Simulation summary

Calculations on Al on Hf's site in HfB2 (space group P6/mmm) with PBEsol on r2SCAN geometries (remark: not checked against measurements; may not be converged with the cell's size) yield a dissolution energy of Al with elemental bulk Al and Hf as reference states of 3.58 eV.

With PBEsol on r2SCAN geometries, we obtain for Ga on Zr's site in Zr (space group P63/mmc) (remark: not checked against measurements) a solution energy of Ga relative to bulk Ga of -0.98 eV.

Calculations on Ni_i in amorphous Al2SiO5 (-1 charge state, Fermi level at the middle of the gap, averaged over supercells using the most stable site in each) with PBEsol on r2SCAN geometries (remark: not checked against measurements; a learned potential made the glass) yield a solution energy referenced to bulk Ni of 3.96 eV and a solution energy relative to a free Ni atom of -1.50 eV.

With optB86b-vdW on r2SCAN geometries, we obtain for Sb_i in NiSi2 (nickel disilicide) (space group Fm-3m, No. 225) (remark: not checked against measurements; it pushes an atom of Si off its site) a solution energy of Sb relative to bulk Sb of 5.41 eV.

Calculations on C at a vacancy trap on the O sublattice of IrO2 (iridium(IV) oxide) (space group P4_2/mnm, No. 136) (C surrounded by 3 Ir and 1 O, including the cost of creating the vacancy, relative to C in diamond and pure elemental O) with RPBE on rescaled r2SCAN geometries (remark: not checked against measurements) yield a heat of solution without zero-point correction of 2.26 eV.

Calculations on one N2 molecule in amorphous Ga2O3 (at one cell's lowest site, centred 2.56 Å from the nearest atom of the undisturbed glass, closest contact N to O 2.57 Å) with rev-vdW-DF2 on r2SCAN+rVV10 geometries (remark: not checked against measurements; a learned potential made the glass) yield an E(host + dissolved gas) − E(host) − E(free gas) of 0.35 eV.

With r2SCAN, we obtain for Mg_i in amorphous Na2Si2O5 (for q = 0, averaged over cells with only the lowest-energy site of each counted) (remark: not checked against measurements; a learned potential made the glass) a solution energy referenced to bulk Mg of -0.19 eV and a solution energy relative to a free Mg atom of -1.90 eV.

With PBEsol on r2SCAN geometries, we obtain for an extra Ag atom in amorphous SiO2 with one OH group to six Si (charge +2, Fermi level at mid-gap, mean over cells' lowest sites) (remark: not checked against measurements; the glass is a bond-switching model; an electronic state is unsure) a solution energy referenced to bulk Ag of 5.27 eV and a solution energy relative to a free Ag atom of 2.18 eV.

With PBEsol on r2SCAN geometries, we obtain for Sc on Al's site in PtAl2 (space group Fm-3m) (remark: not checked against measurements) a dissolution energy of Sc with elemental bulk Sc and Al as reference states of -0.03 eV.

Calculations on Rh_i in amorphous Ga2O3 (+1 charge state, Fermi level at the middle of the gap, averaged over supercells using the most stable site in each) with HSE06 on r2SCAN geometries (remark: not checked against measurements; a learned potential made the glass) yield a solution energy relative to a free Rh atom of -4.15 eV.

Calculations on Ga_Al in Ru2Al3 (space group I4/mmm, No. 139) (energetically preferred site among the inequivalent ones) with optB86b-vdW on r2SCAN geometries (remark: not checked against measurements) yield a dissolution energy of Ga with elemental bulk Ga and Al as reference states of 0.58 eV.

Calculations on Sc_Ag in Ag (metallic silver) (space group Fm-3m, No. 225) with optB86b-vdW on r2SCAN geometries (remark: not checked against measurements) yield a solution energy of Sc relative to bulk Sc of -0.80 eV.

With PBEsol on r2SCAN geometries, we obtain for Ta on Al's site in AuAl2 (space group Fm-3m) (remark: not checked against measurements) a dissolution energy of Ta with elemental bulk Ta and Al as reference states of 1.99 eV.

With DD-PBE0 on r2SCAN geometries, we obtain for interstitial Co in low-density vitreous SiO2 (-1 charge state, Fermi level at the middle of the gap, averaged over supercells using the most stable site in each) (remark: not checked against measurements; the glass is a bond-switching model) a solution energy relative to a free Co atom of 3.18 eV.

Calculations on Ni on Mo's site in Mo3Si (space group Pm-3n) (rich limits set by the pure elements or spontaneous vacancies, ignoring other compounds) with RPBE on r2SCAN geometries (remark: not checked against measurements) yield a Ni impurity formation energy in the Mo-rich limit, referenced to bulk Ni of 1.15 eV and a Ni impurity formation energy in the Si-rich limit, referenced to bulk Ni of 0.74 eV.

Calculations on Ca on Si's site in TaSi2 (space group P6222) (rich limits set by the pure elements or spontaneous vacancies, ignoring other compounds) with optB86b-vdW on r2SCAN geometries (remark: not checked against measurements) yield a Ca impurity formation energy in the Ta-rich limit, referenced to bulk Ca of 2.45 eV and a Ca impurity formation energy in the Si-rich limit, referenced to bulk Ca of 3.13 eV.